* wurtzite GaN in P63mc: DFT-PBE Debye temperature from elastic wave velocities 609.8 K; vs experiment: Debye temperature 600 K (298 K)
* Nb6W in Fmmm, +2.4% axial strain in the [100] direction: DFT-PBEsol near-Fermi-level density of states (DOS, window half-width ≈ 0.2 eV) 1.161 states/eV per atom, total energy per atom referenced to zero strain 5.373 meV atom⁻¹, longitudinal stress in uniaxial tension (+) or compression (−) 4.838 GPa
* HfMgO5Ti in Amm2, -3% (100) biaxial strain: PBE0+D3(BJ) calculated min. direct gap 5.815 eV
* C2SiTi in P3m1, -1% axial strain in the [0001] direction: DFT-PBEsol softest optical mode frequency at q = 0 (negative if unstable) 203.9 cm⁻¹
* GeSi7 in P-43m, -1.2% (001) biaxial strain: Tersoff (force field) mean atomic volume 20 Å^3/atom
* Hg3Pb3Se8Zn2 in Cmm2: DFT-PBEsol calculated min. direct gap 0.766 eV
* delta′-NNb, -0.5% (0001) biaxial strain: DFT-r2SCAN near-Fermi-level density of states (DOS, window half-width ≈ 0.2 eV) 0.170 states/eV per atom, avg. Fermi velocity v_F 4.538 10⁵ m/s, total energy per atom referenced to zero strain 1.015 meV atom⁻¹, average in-plane stress (σ_xx + σ_yy)/2 (tensile > 0) -3.918 GPa
* O6PbSr2Zr in P4/mmm: DFT-PBE G_Hill 71.74 GPa, Young's modulus (Voigt–Reuss–Hill average) 182.3 GPa, C11 224.9 GPa, C12 104.9 GPa, C13 67.88 GPa
* Al10CuTa in R-3: DFT-r2SCAN density 4.569 g/cm³, mean distance to the closest neighbouring atom 2.717 Å, unit-cell edge length a 4.952 Å, c 26.40 Å, ⟨d⟩ from the Ta site to its 12 NNs 2.815 Å
* HfMo2Si8Ti in Pm, +1.6% (100) biaxial strain: DFT-r2SCAN near-Fermi-level density of states (DOS, window half-width ≈ 0.4 eV) 0.379 states/eV per atom, total energy per atom referenced to zero strain 5.803 meV atom⁻¹, average in-plane stress (σ_xx + σ_yy)/2 (tensile > 0) 3.898 GPa
* InGaN2 in P3m1, +0.5% biaxial strain in the (10-10) plane: DFT-PBEsol mean atomic volume 14 Å^3/atom
* CdSSe4Zn4 in Imm2: PBEsol+U mean atomic volume 22 Å^3/atom
* Ti3VO6 in R3: DFT-PBEsol mean atomic volume 10 Å^3/atom
* Al4C2Ge in R3m: optB86b-vdW near-Fermi-level density of states (DOS, window half-width ≈ 0.2 eV) 0.271 states/eV per atom
* cubic PbTiO3 in Pm-3m, started as Pmmm: GW (G0W0 from PBE) calculated VBM–CBM gap 2.8 eV
* Cs6S6SnZn in Cm: DFT-r2SCAN (remark: doubtful: it includes the strain energy of another functional's geometry) formation energy -1.2 eV/atom
* Mo2Se3Te in Imm2, -1.5% (010) biaxial strain: MACE-MPA-0+D3(BJ) (machine-learned potential) mean atomic volume 21 Å^3/atom
* Al2Ga3P2Sb3 in Cm: WC hole eff. mass (directional harmonic avg.) 0.248 m_0
* CdMg2O4Zn in Amm2, +1.2% (001) biaxial strain: DFT-PBEsol longest Zn–X distance (X = first-shell neighbor) 2.042 Å, lattice strain perpendicular to the (001) planes -1.215 %
* Al2GaInP4 in Pm, +0.75% axial strain in the [010] direction: DFT-PBEsol hole eff. mass (directional harmonic avg.) 0.365 m_0, total energy per atom referenced to zero strain 0.416 meV atom⁻¹, longitudinal stress in uniaxial tension (+) or compression (−) 0.856 GPa
* MoN2W in Pmm2, -1% axial strain in the [001] direction: DFT-PBE unit-cell edge length a 2.877 Å, cell parameter along the b axis 2.888 Å, c 4.930 Å, density 12.47 g/cm³, mean distance to the closest neighbouring atom 2.177 Å, minimum distance from W to its nearest neighbors 2.157 Å
* AuLiSnZn in F-43m: r²SCAN+D3(BJ) formation energy -0.2 eV/atom
* CN4Nb3V2 in Amm2: PET-MAD-S 1.6 (machine-learned potential) formation energy -1.1 eV/atom
* IrMn6Pt in P-6m2, +1.5% biaxial (0001) strain at constant perpendicular cell length: DFT-PBE mean distance to the closest neighbouring atom 2.451 Å, minimum distance from Ir to its nearest neighbors 2.612 Å, longest Ir–X distance (X = first-shell neighbor) 2.642 Å
* AgLiMn2O4 in P2/m, FM ordering: DFT-PBE calculated VBM–CBM gap 0.0 eV
* Co3Li4O8Ta in R-3m: vdW-DF2 total magnetic moment per atom 0.6 Bohr magnetons per atom
* antifluorite Na2S in Fm-3m, +0.8% biaxial strain in the (001) plane: PET-OMat-S (machine-learned potential) (remark: without LO-TO splitting) maximum zone-center phonon frequency (no LO-TO splitting) 191 cm⁻¹
* MoSeTe in P-6m2: DFT (LDA) hole eff. mass (directional harmonic avg.) 0.733 m_0, G_Hill 39.87 GPa, Young's modulus (Voigt–Reuss–Hill average) 95.03 GPa, C11 170.6 GPa, C12 39.25 GPa
* berndtite (S2Sn) in P-3m1, -1.2% (0001) biaxial strain: PBE+D3(BJ) calculated VBM–CBM gap 1.3 eV; vs experiment: unstrained S2Sn (P-3m1): band gap 2.17 eV
* CdMn2O10P2 in Fddd: PBE+U formation energy -2.1 eV/atom
* HgO4S in F-43m: revPBE effective mass of electrons 0.81 m_0
* Co3Cu3Sn2 in Pmm2, under uniaxial strain of -2.25% in the [010] direction, other dimensions fixed: DFT-PBEsol mean distance to the closest neighbouring atom 2.535 Å, minimum distance from Co to its nearest neighbors 2.510 Å, longest Co–X distance (X = first-shell neighbor) 2.771 Å